DFT results

DFT (LDA) predicts that the Pt2In3Al (010) surface (space group Cmmm, No. 65) (thickness t = 6.3 Å) has a density of states N(E) averaged over approximately EF ± 0.2 eV of 0.470 states/eV per atom.